Computed values

crystal & space group & functional & electronic heat capacity coefficient γel [mJ/(mol K²)] \\
\hline
strontium iridium silicide (SrIr₂Si₂) & No. 139 & PBEsol with the coupling to phonons & 3.87 \\
intermetallic Ra₂Pd₂Ag & No. 71 & PBEsol with the coupling to phonons & 6.58 \\